## AuCoLa₂C (P4/mmm)
HSE results
computed energy band gap: 0.00 eV

## RuW₂Ta₃ (P4/mmm), Mn_{W}, 1 in 8
r²SCAN results
density of states N(E) averaged over approximately EF ± 0.4 eV: 0.479 states/eV per atom

## MnZr₅Sb₃ (P6₃/mcm)
HSE results
density of states N(E) averaged over approximately EF ± 0.4 eV: 0.517 states/eV per atom
spin polarization near the Fermi level: -3.98 %
largest local magnetic moment (spin contribution): 4.257 μ_B

## Cu₆YO₈ (Fm-3m), V_{O}⁰, 60-atom cell, from the pure elements
r2SCAN+D3(BJ)-ATM results
remark: doubtful: it includes the strain energy of another functional's geometry
ΔEf: 2.45 eV

## GeSeTe (P21/m), sheet, 1 layer
r2SCAN+rVV10 results
ionisation energy: 4.61 eV

## Pt2Ag5 (C2/m), (100) surface, 8.9 Å film
WC results
remark: doubtful: it includes the strain energy of another functional's geometry
surface energy per unit area: 1.75 J m⁻²

## Pb2Sn4TeSSe4 (Cmmm)
GGA-PBEsol results
G_Hill: 28.41 GPa
VRH Young's modulus: 72.32 GPa
VRH Poisson's ratio: 0.273
polycrystalline P-wave velocity: 3.646 km s⁻¹
transverse wave speed cT in a polycrystalline solid: 2.038 km s⁻¹
Debye temperature from elastic constants: 223.5 K

## TaSi₂C₃ (Cm), C_{Si}⁰ (site 4 of 4), 36-atom cell, from the pure elements
r2SCAN+SOC results
remark: doubtful: it includes the strain energy of another functional's geometry
ΔEf: 3.52 eV